Calculations on Ge2SeS [Pmn21] with r2SCAN+rVV10 yield an E<sub>form</sub> of -0.24 eV per atom.
With r²SCAN, we obtain for C1b CoMnSb an E<sub>form</sub> of -0.14 eV per atom.
Calculations on Sc<sub>2</sub>CuSr<sub>2</sub>BaLiO<sub>5</sub>Te<sub>2</sub> [I-4m2, No. 119] with r²SCAN yield an E<sub>form</sub> of -2.69 eV per atom.
Calculations on Ag<sub>2</sub>Eu<sub>2</sub>Ca [R-3, No. 148] with BEEF-vdW yield an E<sub>form</sub> of -0.29 eV per atom.